Simulation summary

* amorphous In-Ga-O with In:Ga = 1:5, Ga atom (bonded to 4 O; 3.46 Å from the defect) at an O vacancy holding two H (charge +2; as one H on metal and a hydroxyl; the missing O was bonded to 1 In and 2 Ga; nearest metals Ga at 1.8 Å, Ga at 1.9 Å, In at 2.5 Å, Ga at 3.2 Å and Ga at 3.6 Å): HSE06 on r2SCAN geometries (remark: such values missed their lab check; a learned potential made the glass) quadrupole coupling C_Q of ⁷¹Ga -14.8 MHz
* amorphous Ga-Zn-O with Ga:Zn = 5:1, Ga atom (bonded to 4 O; to 5 O without the defect; 2.43 Å from the defect) at an O vacancy (charge 0; the missing O was bonded to 2 Ga and 1 Zn; nearest metals Ga at 1.3 Å, Zn at 1.8 Å, Ga at 2.4 Å, Ga at 2.9 Å and Zn at 3.5 Å): HSE06 on r2SCAN geometries (remark: such values missed their lab check; a learned potential made the glass; the sign means little, as η is near 1) quadrupole coupling C_Q of ⁷¹Ga -17.3 MHz